{"compound": "CdZnSe2", "space_group": "P63mc", "method": "PET-MAD-S 1.6 (machine-learned potential)", "volume [Å³ per atom]": 25.7}
{"compound": "TiZr6GeO16", "space_group": "C2, monoclinic", "method": "rigid-ion Morse (force field)", "volume [Å³ per atom]": 11.4}
{"compound": "AlB5P6", "space_group": "Amm2, orthorhombic", "method": "rev-vdW-DF2", "volume [Å³ per atom]": 17.0}
{"compound": "YSeH", "space_group": "P-6m2, hexagonal", "system": "+2.4% uniaxial strain along [11-20]", "method": "PET-OMAD-S+D3(BJ) (machine-learned potential)", "volume [Å³ per atom]": 15.6}